Calculations on breakdown of Rh(CH2CHCH2)(CO)2 already adsorbed on rhodium (111) into Rh(CO)2* and CH2CHCH2* with harmonic transition-state theory on r²SCAN+rVV10//rev-vdW-DF2 (remark: the same calculation in rev-vdW-DF2 missed its lab check on barriers; a ligand is bound by another atom than usual; DFT didn't follow the whole path; the slab's lower magnetic state isn't used) yield a log10 of the backward rate constant in site⁻¹ s⁻¹ at 300 °C and unit coverages of 6.1. Calculations on the decomposition of surface-bound CCHCHCHCHC to surface-bound CCHCHCHCC and H on Ir(111) with 3.9 coadsorbed N atoms per nm² (lateral cell area: 1.03 nm²) with harmonic transition-state theory on optB88-vdW//rev-vdW-DF2 (remark: the same calculation in rev-vdW-DF2 missed its lab check on clean surfaces' barriers) yield a log10 of the backward rate constant in site⁻¹ s⁻¹ at 300 °C and unit coverages of 3.1.